- cubic Pt in Fm-3m, no. 225, tensile loading in the [111] direction, uniaxial stress state: r²SCAN (remark: a lower, probably false magnetic state was set aside; past the first instability in r2SCAN) shortest Pt-Pt distance (among the unstrained crystal's neighbours, at the highest stress) 2.66 Å, longest Pt-Pt distance (among the unstrained crystal's neighbours, at the highest stress) 3.23 Å
- monoclinic ZnGaInO<sub>4</sub> in P2/m, no. 10, substitutional S impurity at the O site (S<sub>O</sub>), Ga and Zn ordered in rows, charge 0, Cs symmetry, atom: the defect's S, with 1 Ga and 3 In as neighbours: r²SCAN (remark: the structure may be metastable in r2SCAN) on-site force constant (stiffest axis, with all other atoms held) 23.6 eV/Å², on-site force constant (middle axis, with all other atoms held) 10.6 eV/Å², on-site force constant (softest axis, with all other atoms held) 10.1 eV/Å²
- MoO2(acac)2 adsorbed on Mo(321) precovered with 5.4 Al per nm², 1.67 nm² cell, acac: acetylacetonate: rev-vdW-DF2 shortest bond from adsorbate Mo to surface Mo 2.64 Å, shortest bond from adsorbate Mo to surface Al 2.83 Å, shortest bond from adsorbate C to surface Mo 2.41 Å, shortest bond from adsorbate H to surface Mo 2.00 Å, shortest bond from adsorbate O to surface Mo 2.06 Å, shortest bond from adsorbate C to surface Al 2.21 Å
- pristine (110) surface of rutile TiO<sub>2</sub>, ordered monolayer of the alcohol C12H26O (R-OH → RO* + H*, R = dodecyl, H* on a surface anion), grafting density 3.49 molecules/nm², 2 per simulation cell: rev-vdW-DF2 (remark: sensitive to the slab's thickness; protons moved, so the layer isn't quite the equation's product) number of gauche bonds in the tails 0 per cell, mean number of bonds to the surface 1 per molecule, mean bond length from the molecule's O to the surface's Ti 2.08 Å